DFT results

According to HSE06, Mg4Se3O [Pm-3m] has a median energy of the optical transitions of 7.365 eV.
According to LDA, a (101̄0) slab of AgScGe [P6̄2m, no. 189] (d_slab = 13.8 Å) (remark: doubtful: it includes the strain energy of another functional's geometry) has a surface energy of 1.58 J/m².
According to r²SCAN-L, a neutral nitrogen interstitial (Nᵢ) in MoV₃Ta₂ [R3̄m, no. 166] (vs. pure elements, 24 atoms/cell) (remark: doubtful: it includes the strain energy of another functional's geometry) has a formation energy of -0.70 eV.
According to LDA, WC-type ZrSe [P-6m2] has a density of states within about 0.4 eV of the Fermi level of 0.231 states/eV per atom.
At the r2SCAN level, Ta substituting for Nb in HfNbCuSi2 [C2/m] (1 in 6) shows a lattice constant a of 9.669 Å, a lattice constant b of 3.799 Å, a lattice constant c of 9.342 Å, a mean distance from the doped site to its 8 nearest neighbours of 2.768 Å and a change in volume per atom of -0.167 %.
At the r²SCAN+rVV10 level, the (11-20) surface of Ru5Ni3 [P-6m2] (5.3 Å film) (remark: doubtful: it includes the strain energy of another functional's geometry) shows a surface energy of 3.44 J/m².
According to PBEsol, a neutral missing sodium atom (v(Na)) (site 2 of 2) in AcNa₂RbI₆ [R3, no. 146] (vs. pure elements, 30 atoms/cell) has a formation energy of 3.63 eV.
At the r2SCAN level, Au substituting for Cd (site 2 of 2) in Mg3Cd2HgS6 [Cm] (1 in 6) shows a net spin moment of the cell of 1 μB and a largest spin moment on one atom of 0.258 μB.
According to PET-OMat-S (machine-learned potential), Bi substituting for As in TaAs [I41md] (1 in 18) has a substitution energy of 3.00 eV.
At the r²SCAN+D4 level, a (0001) slab of hexagonal lanthanum(III) bromide [P6₃/m, no. 176] (d_slab = 15.6 Å) shows a surface energy of 0.40 J/m².
According to mTASK, Sn substituting for Sb in Cs2PbSbH [P21/m] (1 in 8) has a net spin moment of the cell of 1 μB and a largest spin moment on one atom of 0.397 μB.
According to BEEF-vdW, InAu₂Ni [I4/mmm, no. 139] has a density of states within about 0.2 eV of the Fermi level of 0.475 states/eV per atom and a mean Fermi velocity of 8.070 10⁵ m/s.